DFT results

We ran DFT (LDA) on SrY₂Se₄ (#10) and found that its hole conductivity effective mass (directional harmonic mean) is 0.479 m₀.
We ran DFT (r2SCAN) on ZrTiGe₂O₈ (#82) (+2.4% (001) biaxial strain) and found that its hole conductivity effective mass (directional harmonic mean) is 0.997 m₀, its energy relative to the unstrained structure is 16.76 meV per atom and its mean in-plane normal stress in the tension-positive convention is 10.87 GPa.
We ran DFT (r2SCAN) on AgNa₂AsS₄ (#31) and found that its hole conductivity effective mass (directional harmonic mean) is 1.196 m₀.
When TlMgSbBr₆ (#149) is calculated with DFT-PBEsol, the hole conductivity effective mass (directional harmonic mean) is 1.679 m₀.
We ran DFT (LDA) on Cs2Ag2HfS4 (C222) and found that its hole conductivity effective mass (directional harmonic mean) is 0.876 m₀.
We ran rev-vdW-DF2 on La₂GeCl₂ (#166) and found that its hole conductivity effective mass (directional harmonic mean) is 0.822 m₀.
When Ba₃In₂O₆ (#139) (+0.75% uniaxial strain parallel to [100]) is calculated with DFT (r2SCAN), the hole conductivity effective mass (directional harmonic mean) is 0.926 m₀, the energy relative to the unstrained structure is 0.173 meV per atom and the uniaxial stress (+ tensile, − compressive) is 0.501 GPa.
We ran BLYP on Mg₄CdZnS₆ (#10) and found that its hole conductivity effective mass (directional harmonic mean) is 0.846 m₀.
When YZnAsO (#129) is calculated with DFT-PBEsol (remark: doubtful), the hole conductivity effective mass (directional harmonic mean) is 0.309 m₀.
We ran PBEsol+SOC on KLaSSe (#160) and found that its hole conductivity effective mass (directional harmonic mean) is 0.709 m₀.
When double perovskite Sr₂AlNbO₆ (+1.5% (001) biaxial strain) is calculated with DFT (r2SCAN) (remark: doubtful), the hole conductivity effective mass (directional harmonic mean) is 1.196 m₀.
We ran LAK on PbNiC₂O₆ (#166) (at 5 GPa) and found that its hole conductivity effective mass (directional harmonic mean) is 3.179 m₀ and its max. atomic spin moment ms is 1.748 μB.
When AuSb₃O₆ (#10) (at 10 GPa) is calculated with DFT-PBEsol (remark: doubtful), the hole conductivity effective mass (directional harmonic mean) is 1.938 m₀.
We ran DFT (r2SCAN) on BeHgMgS₃ (#44) and found that its hole conductivity effective mass (directional harmonic mean) is 0.540 m₀ and its median energy of optical excitations is 6.704 eV.
We ran MS1 on K₂NaLaF₆ (#127) (remark: doubtful) and found that its hole conductivity effective mass (directional harmonic mean) is 4.807 m₀.
When wurtz-stannite Cu₂CdSiSe₄ is calculated with vdW-DF, the hole conductivity effective mass (directional harmonic mean) is 0.336 m₀.
When C₁₀H₈N₆ (#4) (at 0.5 GPa) is calculated with HISS (remark: doubtful), the hole conductivity effective mass (directional harmonic mean) is 8.859 m₀.
When Al₂TeSe (#187) is calculated with PBEsol+D3(BJ), the hole conductivity effective mass (directional harmonic mean) is 0.360 m₀.
When brookite TiO₂ is calculated with mBJ, the hole conductivity effective mass (directional harmonic mean) is 1.855 m₀. When TiO2 (anatase, I41/amd) is measured, the hole mass is 0.8 m_e.
We ran PBEsol+U on CuHgScTe₃ (#8) (remark: doubtful) and found that its hole conductivity effective mass (directional harmonic mean) is 0.363 m₀.
We ran DFT (r2SCAN) on monoclinic Ga₂S₃ (#9) (+3.38% shear deformation between [001] and [010]) (remark: doubtful) and found that its hole conductivity effective mass (directional harmonic mean) is 0.878 m₀.
When chalcopyrite AgGaSe₂ (+2.25% shear deformation between [110] and [001]) is calculated with DFT (LDA) (remark: doubtful: the gap is so narrow that the bands may be inverted), the hole conductivity effective mass (directional harmonic mean) is 0.092 m₀.
We ran DFT-PBEsol on Cd₄ZnS₅ (#160) and found that its hole conductivity effective mass (directional harmonic mean) is 0.304 m₀.
We ran rMS-RPBEl on Sc3YGaN5 (Imm2) (remark: doubtful: the cell isn't fully relaxed) and found that its hole conductivity effective mass (directional harmonic mean) is 0.429 m₀.